Computed values

## scheelite-type LuVO4 (I41/a)
r2SCAN+U, quasi-harmonic to first order results
r2SCAN+U mean linear CTE at room temperature: 6.7 ppm/°C
r²SCAN+U average coefficient of linear thermal expansion between 300 and 1000 K: 7.8 ppm/°C
thermodynamic Grüneisen parameter at room temperature from r2SCAN with a Hubbard U correction: 1.20
product of volumetric thermal expansion coefficient and isothermal bulk modulus at room temperature (r2SCAN+U): 3.23 MPa/K
lab value: LuVO4 (zircon, I41/amd): linear thermal expansion coefficient 6.34 10⁻⁶/K (298 to 1273 K, average over axes, high-temperature XRD)